We ran DFT-HSE06 on the complex formed by an Al dopant on a Hf site and a Lu dopant on a Hf site in monoclinic hafnium dioxide (charge -1, spin 1/2, about C1 symmetry, nucleus: O with 1 Al at 1.89 Å, 1 Hf at 2.14 Å and 1 Lu at 2.57 Å, with the most spin) (remark: this charge is never the stable one) and found that its p-projected spin magnetization within the atom's PAW sphere is 0.470 electrons.

We ran DFT-HSE06 on a Co dopant on an Al site in w-aluminium nitride (charge 0, spin 2, about Cs symmetry, nucleus: N with 3 Al at 1.88 Å and 1 Co at 1.96 Å, 1.96 Å from the atom with the most spin) and found that its p-projected spin magnetization within the atom's PAW sphere is 0.120 electrons.